| Compound | Space group | Functional | Incompressibility [GPa] |
|---|---|---|---|
| Hg2SnSiP4 | I-4 | r2SCAN meta-GGA | 74 |
| In3SnO6 | R-3 | r2SCAN meta-GGA | 152 |
| HfRuB2 | Pnma | r2SCAN meta-GGA | 255 |
| Zr8N5 | P-4m2 | GGA-PBEsol | 196 |
| Rh5Pb3 | Pbam | r2SCAN meta-GGA | 160 |
| Rb10O3Br4 | I4/mmm | r2SCAN+rVV10 | 19 |
| PrFe3(BO3)4 | R32 | r2SCAN+U | 177 |
| BaHfSe3 | P-1 | r2SCAN+rVV10 | 39 |
| SrAg2In2 | Pnma | r2SCAN meta-GGA | 53 |
| Cu2SiTeS2 | Cmc21 | r2SCAN meta-GGA | 74 |
| Bi2TeS2 | R3m | r2SCAN+D4 | 32 |
| Nb5Ge | Cmmm | r2SCAN meta-GGA | 177 |
| Ca3Mo2O7 | Cc | r2SCAN+U | 155 |
| Dy3BiO3 | C2/m | r2SCAN meta-GGA | 106 |
| NaBa3VO6 | R-3c | r2SCAN meta-GGA | 95 |
| Ti2Si2O7 | C2/m | r2SCAN+rVV10 | 180 |
| LiSr2Ge2 | P4/mbm | r2SCAN meta-GGA | 34 |
| In8BiAs7 | F-43m | GGA-PBEsol | 52 |
| BiSc6Te5 | C2/m | r2SCAN+rVV10 | 69 |
| VSe2I2 | C2/m | r2SCAN meta-GGA | 13 |
| Na4US5 | I4/m | r2SCAN meta-GGA | 32 |
| YSn2 | Cmcm | GGA-PBEsol | 66 |
| Ca3Ni4Ga4 | I-43m | r2SCAN meta-GGA | 87 |
| Ca6Pd5 | Immm | r2SCAN meta-GGA | 50 |